First-principles data

[HSE06 hybrid DFT] Pr4N2Te3 in Pnma, (011) face, outermost layer Te, subsurface Pr, from the bulk band edges (remark: 4f levels left out): ionization potential = 4.89 eV
[r2SCAN meta-GGA] TiP2S6 in Fdd2, (110) face, outermost layer P, subsurface half a layer of S, 3 S and P, from the bulk band edges: ionization potential = 6.30 eV
[HSE06 hybrid DFT] ZrSe3 in Cmcm, (110) surface, ending in Se over Zr, from the bulk band edges: ionization potential = 5.41 eV
[HSE06 hybrid DFT] Mg3PtO2(BO3)2 in C2/m, (11-1) surface, ending in O over 2 O, from the bulk band edges: ionization potential = 7.65 eV
[HSE06 hybrid DFT] CsLuCdTe3 in Cmcm, (021) face, outermost layer half a layer of Lu, subsurface Te, from the bulk band edges: ionization potential = 4.28 eV
[r2SCAN meta-GGA] RbScCr2O8 in P-3m1, (0001) face, outermost layer half a layer of Rb, subsurface O, from the bulk band edges: ionization potential = 6.33 eV
[HSE06 hybrid DFT] Ba3SrMo4O16 in P1, (01-1) face, outermost layer BaSr, subsurface 2 O, from the bulk band edges: ionization potential = 6.91 eV
[HSE06 hybrid DFT] Ba2CaIrO6 in Fm-3m, (100) surface, ending in O over 2 Ba, from the bulk band edges: ionization potential = 4.89 eV
[r2SCAN meta-GGA] Sr2Ca(PO4)2 in R-3m, (10-11) face, outermost layer half a layer of Ca, subsurface Sr, from the bulk band edges: ionization potential = 5.23 eV
[HSE06 hybrid DFT] CuMgZnF6 in P4_2nm, (100) face, outermost layer 3 F, subsurface CuMgZn, from the bulk band edges: ionization potential = 9.30 eV
[HSE06 hybrid DFT] alpha-Bi2O3 in P21/c, (11-1) surface, ending in O over Bi, Bi, O and BiO2, from the bulk band edges: ionization potential = 5.60 eV
[r2SCAN meta-GGA] ordered In0.125Ga0.875As in F-43m, (110) face, outermost layer Ga4As4, subsurface InGa3As4, from the bulk band edges: ionization potential = 5.12 eV
[r2SCAN meta-GGA] CaMn2Bi2 in P2_1/m, (100) face, outermost layer Ca, subsurface 2 Bi, from the bulk band edges: ionization potential = 1.92 eV
[r2SCAN+rVV10] AsSe2 in C2, (001) face, outermost layer Se, subsurface AsSe, from the bulk band edges: ionization potential = 5.19 eV
[r2SCAN meta-GGA] orthorhombic SrCuO2, (001) face, outermost layer SrCuO2, subsurface SrCuO2, from the bulk band edges: ionization potential = 3.98 eV
[r2SCAN meta-GGA] BaSi2O5 in C2/c, (001) face, outermost layer half a layer of Ba, subsurface O, from the bulk band edges: ionization potential = 5.22 eV
[r2SCAN meta-GGA] AgRu(SO4)2 in C2/m, (001) face, outermost layer half a layer of Ag, subsurface O, from the bulk band edges: ionization potential = 4.91 eV
[r2SCAN meta-GGA] Ba2LaNbO6 in C2/m, (001) surface, ending in half a plane of La over O, from the bulk band edges: ionization potential = 3.22 eV
[HSE06 hybrid DFT] La3WO6(BO3) in P6_3, (10-10) face, outermost layer 2 O, subsurface O, from the bulk band edges: ionization potential = 8.00 eV
[HSE06 hybrid DFT] BaTa2O3(PO4)2 in R-3m, (0001) surface, ending in half a plane of Ba over O, from the bulk band edges: ionization potential = 6.01 eV
[r2SCAN+U] La2CoFeO6 in R-3, (10-14) face, outermost layer 2 O, subsurface La2CoFeO2, from the bulk band edges: ionization potential = 6.07 eV
[HSE06 hybrid DFT] CaNiSi2O6 in C2/c, (110) surface, ending in O over Ni, from the bulk band edges: ionization potential = 8.13 eV
[HSE06 hybrid DFT] Bi2NiGaO6 in R3, (0001) face, outermost layer Bi, subsurface 3 O, from the bulk band edges: ionization potential = 4.58 eV
[HSE06 hybrid DFT] KPrF4 in Pnma, (100) face, outermost layer half a layer of F, subsurface 2 F and F, from the bulk band edges (remark: 4f levels left out): ionization potential = 9.65 eV